When Heusler Cu$_{2}$GaSc (Fm-3m) is calculated with DFT-r2SCAN, the shear modulus is 46 GPa and the Young's modulus E is 123 GPa.
We ran DFT-r2SCAN on HfN$_{3}$Ta (Pnma) and found that its shear modulus is 155 GPa and its Young's modulus E is 395 GPa.
We ran r2SCAN+rVV10 on Se$_{3}$Sn$_{4}$Te (Pm) and found that its shear modulus is 19 GPa and its Young's modulus E is 47 GPa.
We ran r2SCAN+rVV10 on CuRbSe$_{4}$ (P2$_{1}$2$_{1}$2$_{1}$) and found that its shear modulus is 14 GPa and its Young's modulus E is 34 GPa.